First-principles data

At the r²SCAN level, a neutral W vacancy (site 3 of 3) in tetragonal W7Ta (P-4m2) (cell size N_atoms = 32) shows a near-Fermi-level density of states (DOS, window half-width ≈ 0.4 eV) of 0.552 states/eV per atom.
According to HSE, TiCo (Cmcm) has a near-Fermi-level density of states (DOS, window half-width ≈ 0.4 eV) of 0.288 states/eV per atom.
At the GGA-PBEsol level, YZr2Ga9 (P4/mmm) (remark: doubtful) shows a near-Fermi-level density of states (DOS, window half-width ≈ 0.4 eV) of 0.378 states/eV per atom.
At the HSE12s level, Ge-site Si (site 1 of 2) in tetragonal Ir4LaSrGe4 (P4/mmm) (1/16 substitution) shows a near-Fermi-level density of states (DOS, window half-width ≈ 0.4 eV) of 0.293 states/eV per atom.
According to r²SCAN, Se-site Te in cubic Y4AsSe3 (Pm-3m) (1/12 substitution) has a near-Fermi-level density of states (DOS, window half-width ≈ 0.4 eV) of 0.434 states/eV per atom.
At the BEEF-vdW level, a neutral Ge vacancy (site 9 of 9) in Sn6Ge9Si (Cm) (32-atom cell) shows a near-Fermi-level density of states (DOS, window half-width ≈ 0.4 eV) of 0.238 states/eV per atom.
At the r2SCAN+SOC level, tetragonal Pd5Ti3 (P4/mmm) shows a near-Fermi-level density of states (DOS, window half-width ≈ 0.4 eV) of 0.698 states/eV per atom.
According to GGA-PBEsol, Sc6BiSb2Se3 (C2/m) has a near-Fermi-level density of states (DOS, window half-width ≈ 0.4 eV) of 0.482 states/eV per atom, a Voigt–Reuss–Hill shear modulus of 45.15 GPa, an E_VRH of 113.6 GPa, a highest zone-center phonon frequency of the computed cell of 243.7 1/cm, a mixing energy relative to Sc2BiSe and Sc2SbSe in the R-3m structure of 1.382 meV/atom and a Poisson's ratio νH in the Hill approximation of 0.258.
At the HISS level, Mo substituting for Zr (5-fold site) in Zr4N3 (P-1) (1 in 16) shows a near-Fermi-level density of states (DOS, window half-width ≈ 0.4 eV) of 0.337 states/eV per atom.
At the r²SCAN level, a neutral Nb-on-Mn antisite (next to 8 Ti) in tetragonal Mn3NbTi2 (P4/mmm) (cell size N_atoms = 24) shows a near-Fermi-level density of states (DOS, window half-width ≈ 0.4 eV) of 0.770 states/eV per atom, a spin polarization near the Fermi level of -25.80 %, a total spin moment ms of the cell of 7.533 Bohr magnetons and a maximum site-projected spin moment of 3.131 Bohr magnetons.
According to DFT-LDA, neutral interstitial Bi in rhombohedral Bi2InTe4 (R-3m) (cell size N_atoms = 28) has a near-Fermi-level density of states (DOS, window half-width ≈ 0.4 eV) of 0.267 states/eV per atom.
According to r²SCAN, Cu substituting for Ag in Fr2AgF6 (Fm-3m) (1 in 4) has a near-Fermi-level density of states (DOS, window half-width ≈ 0.4 eV) of 0.228 states/eV per atom, a spin polarization near the Fermi level of 96.07 %, a total spin moment ms of the cell of 4 Bohr magnetons and a maximum site-projected spin moment of 0.941 Bohr magnetons.
According to HISS, Al-site Mo in NiAs-type aluminum phosphide (1/24 substitution) has a near-Fermi-level density of states (DOS, window half-width ≈ 0.4 eV) of 0.073 states/eV per atom, a spin polarization near the Fermi level of 12.95 %, a total spin moment ms of the cell of 2.54 Bohr magnetons and a maximum site-projected spin moment of 2.034 Bohr magnetons.
According to HSE, a neutral Cu vacancy in Ca2Cu3Ge (P63/mmc) (36-atom cell) has a near-Fermi-level density of states (DOS, window half-width ≈ 0.4 eV) of 0.318 states/eV per atom.
According to HSE, monoclinic Al3Au7La2 (P2/m) has a near-Fermi-level density of states (DOS, window half-width ≈ 0.4 eV) of 0.379 states/eV per atom.
According to r²SCAN, Sc-site Li in trigonal discandium carbide (P-3m1) (1/18 substitution) has a near-Fermi-level density of states (DOS, window half-width ≈ 0.4 eV) of 0.650 states/eV per atom.